Computed values

compound  case  functional  remark  dissociation energy at 0 K [eV]
gas-phase dissociation GaH3(NCMe)⁻ → GaH2(NCMe) + H⁻  NCMe: acetonitrile  ωB97M-V//ωB97X-D3(BJ)  not checked against measurements  2.92